Calculated properties

crystal, symmetry, case, functional, volume [A^3/atom]
CaZrPd2Pb, Cmmm, at 2 GPa, GGA-PBEsol, 20.2